With r2SCAN, we obtain for Y2Cu3AgGe4 in P-4m2 an yttrium 4d density of states at the Fermi energy per eV per yttrium atom of 0.55, a copper 3d density of states at the Fermi energy per eV per copper atom of 0.15, a silver 4d density of states at the Fermi energy per eV per silver atom of 0.11, a germanium 4s density of states at the Fermi energy per eV per germanium atom of 0.041 and a germanium 4p density of states at the Fermi energy per eV per germanium atom of 0.40.

Calculations on TiZn2 Laves phase with r2SCAN yield a titanium 3d density of states at the Fermi energy per eV per titanium atom of 0.98 and a zinc 3d density of states at the Fermi energy per eV per zinc atom of 0.014.